Simulation summary

compound; space group; system; functional; result; measured
LaMnAl11; P-1; Hg substituting for Al (next to 10 Al), 1 in 22; PBEsol; density of states within about 0.4 eV of the Fermi energy 0.471 states/eV per atom; -
tetradymite-type Bi2Te2Se; R-3m; I(Se), site fraction 1/7; HSE06+D3(BJ); "computed maximum gap around the Fermi energy 0.587 eV; computed energy gap between occupied and unoccupied states 0.000 eV"; undoped Bi2Te2Se (R-3m): band gap = 0.29 eV (maximum of Bi2Te3-Bi2Se3 solid solutions, near this composition)
Cd2CoAs2O8; P-1; -; PBEsol; magnetic moment per atom 0.23 Bohr magnetons per atom; -
InGa3AlP5; Cm; (010) slab, 7.8 Å thick; HSE06; electron affinity (EA) 3.90 eV; -